With r2SCAN+rVV10, we obtain for monoclinic PuI₂Cl₆ (C2/c) a magnetisation μ_0M of 0.15 T.